First-principles data

* Y5Co2O12 (space group P1): r2SCAN+U and HSE06 highest polar LO phonon frequency 721 1/cm
* T′-praseodymium cuprate (space group I4/mmm): r2SCAN and HSE06 highest polar LO phonon frequency 608 1/cm
* Zn4Te3Se (space group P-43m): r2SCAN and r2SCAN+rVV10 highest polar LO phonon frequency 218 1/cm
* Sr(OH)2 (strontium hydroxide) (space group Pnma): r2SCAN highest polar LO phonon frequency 3784 1/cm
* WO2Cl2 (tungsten dichloride dioxide) (space group Pmc21): r2SCAN and r2SCAN+rVV10 highest polar LO phonon frequency 1002 1/cm
* BiSbTe3 (space group P2/m): r2SCAN and r2SCAN+rVV10 highest polar LO phonon frequency 155 1/cm
* Ca(OH)Cl (space group P63mc): r2SCAN highest polar LO phonon frequency 3752 1/cm
* LiAsF6 (lithium hexafluoroarsenate) (space group R-3): r2SCAN highest polar LO phonon frequency 753 1/cm